Calculated properties

Co on the Al site at the Σ5 (310)[001] symmetric tilt grain boundary of L1_2 Al3Sc, segregant areal density 0.95 nm^-2; PBEsol (remark: not checked against measurements); segregation energy from the same sort of site in bulk Al3Sc (negative if bound) at the most stable site -1.43 eV